formula; symmetry; functional; density of states N(E) averaged over approximately E_F ± 0.2 eV [states/eV per atom]
NiZn2Ga; P63/mmc, #194; DFT-r2SCAN; 0.243